First-principles data

1. SrPb2O2Cl2 (space group C2/m, no. 12): SevenNet-l3i5 (machine-learned potential) (remark: doubtful: it includes the strain energy of another functional's geometry) ΔEf -1.7 eV/atom
2. ScBi2SbSe6 (space group Cm, no. 8), sheet, 1 layer: PET-MAD-S 1.6+D3(BJ) (machine-learned potential) ΔEf -0.7 eV/atom
3. Ag3Zn2F8 (space group C2/m, no. 12): GGA-PBEsol ΔEf -1.5 eV/atom
4. SrH2F4 (space group Fddd, no. 70): HSE ΔEf -2.8 eV/atom
5. barium hafnium sulfide (space group R-3c, no. 167): r²SCAN ΔEf -2.2 eV/atom
6. RbAlS2 (space group Ama2, no. 40): HSE ΔEf -1.4 eV/atom
7. Cu8Sb (space group I4/mmm, no. 139): HSE (remark: doubtful: it includes the strain energy of another functional's geometry) ΔEf 0.0 eV/atom
8. Sc2CuSe (space group Cmcm, no. 63): TM (remark: doubtful: it includes the strain energy of another functional's geometry) ΔEf -0.9 eV/atom
9. Ru2NiAl2 (space group I4mm, no. 107): r²SCAN ΔEf -0.5 eV/atom
10. ordered NbCu2Al0.75Ga0.25 (space group I4/mmm, no. 139): PET-OMAD-S (machine-learned potential) ΔEf -0.1 eV/atom
11. OsSbTe (space group P21/c, no. 14): PET-OMat-S (machine-learned potential) ΔEf -0.1 eV/atom
12. TmPd2Si2 (space group I4/mmm, no. 139): MACE-MPA-0 (machine-learned potential) ΔEf -0.9 eV/atom
13. Al2BP2As (space group I-4m2): HSE (remark: doubtful: it includes the strain energy of another functional's geometry) ΔEf -0.3 eV/atom
14. Cs2BaThS4 (space group P2/m, no. 10): OFR2 (remark: doubtful: it includes the strain energy of another functional's geometry) ΔEf -1.9 eV/atom
15. Sc5SeS5 (space group C2/m, no. 12): r²SCAN+SOC (remark: doubtful: it includes the strain energy of another functional's geometry) ΔEf -2.2 eV/atom
16. NaZn2GaO4 (space group I-42m, no. 121): DFT-LDA ΔEf -1.9 eV/atom
17. Ba2CdSb2 (space group Ibam, no. 72): HSE ΔEf -1.0 eV/atom
18. Cr2Fe5 (space group I4/mmm): PET-OMat-S (machine-learned potential) ΔEf 0.0 eV/atom
19. Ga6Te3SeS2 (space group Cm, no. 8), sheet, 1 layer: rVV10 ΔEf -0.4 eV/atom
20. In3GaAl8As12 (space group Cm, no. 8): PET-OMAD-S (machine-learned potential) ΔEf -0.4 eV/atom
21. MgRh2Si (space group Cmcm, no. 63): r²SCAN ΔEf -0.8 eV/atom
22. KSmPdO3 (space group C2/m, no. 12): MACE-MPA-0+D3(BJ) (machine-learned potential) ΔEf -2.1 eV/atom
23. EuPd3 (space group Pm-3m, no. 221): PET-OMat-S (machine-learned potential) ΔEf -0.6 eV/atom
24. ordered W0.5Mo0.5Al (space group P4mm, no. 99): PET-OMAD-S (machine-learned potential) ΔEf -0.2 eV/atom
25. LaIr2SnSb (space group P4/nmm, no. 129): rev-vdW-DF2 (remark: doubtful: it includes the strain energy of another functional's geometry) ΔEf -0.4 eV/atom
26. ZrPbO4 (space group I41md, no. 109): MACE-MPA-0 (machine-learned potential) ΔEf -2.2 eV/atom
27. Pd20AgAu3 (space group I4/mmm): GGA-PBEsol ΔEf 0.0 eV/atom
28. ordered ZnSn0.5Si0.5As2 (space group I-42m, no. 121): HSE ΔEf -0.3 eV/atom
29. ordered Rb0.5Na2.5As (space group Immm, no. 71): r²SCAN ΔEf -0.5 eV/atom
30. DyAl2Si2 (space group P-3m1, no. 164): MS-B86bl (remark: not the ground state; doubtful: it includes the strain energy of another functional's geometry) ΔEf -0.4 eV/atom
31. HfTi2Ru4Al (space group Pmmm, no. 47): GGA-PBEsol ΔEf -0.7 eV/atom
32. CsAgS3 (space group C2/c, no. 15): GGA-PBEsol ΔEf -0.5 eV/atom